* uncovered (111) face of iridium, surface Ir atom (bonded to 9 Ir, and to Cl of the adsorbate; 0.1 Å above the adsorbate-free surface's top heavy atom; one of 2 alike) beside intact adsorbed InCl3, surface coverage 0.98 nm⁻²: r2SCAN ΔSCF on r2SCAN+rVV10 geometries (remark: its lab check passed, but had no case like this; at best metastable, as a reacted form is lower) EB(Ir 4f7/2) (EF = 0, calibrated to one experimental line) 60.60 eV, Ir 4f7/2 relative binding energy (substrate line set to zero) -0.20 eV, initial-state contribution to the substrate-referenced iridium 4f7/2 binding-energy shift -0.25 eV, final-state (screening) contribution to the Ir 4f7/2 binding energy shift from the substrate line 0.05 eV